Calculated properties

formula, case, method, remark, Ge-O distance at the transition state (a bond that the reaction forms) [Å], O-H distance at the transition state (a bond that the reaction forms) [Å], Br-H distance at the transition state (a bond that the reaction forms) [Å], "O···H distance in the TS, shorter of the two bonds that break [Å]", "O···H distance in the TS, longer of the two bonds that break [Å]", germanium–bromine separation in the transition state for the bond that breaks [Å]
dimerized Ge(100)-(2×1) with one terminal Ge-Br bond per dimer atom, "etch step (*Ge)2(*GeBr)GeBr + H2O(g) + H2O(g) → (*Ge)2(*GeBr)Ge(OH) + HBr(g) + H2O(g) (H2O replacing Br, with a second H2O as the proton's relay), periodic slab with a lateral area of 1.28 nm²", r2SCAN+rVV10, the saddle may be that of another motion, 1.81, 1.01, 1.82, 1.12, 1.71, 3.71